Computed values

[r²SCAN shifted to the HSE06 gap] Sr6ScGaB6O18 (R-3): n(0) = 1.72, electronic part of the relative permittivity (εel) = 2.95, real refractive index (589 nm) = 1.73, optical anisotropy Δn in the long-wavelength limit = 0.010, birefringence at 589 nm = 0.010, Abbe's number = 67
[r²SCAN] CoMnP6 (C2/m): calculated Eg = 0.0 eV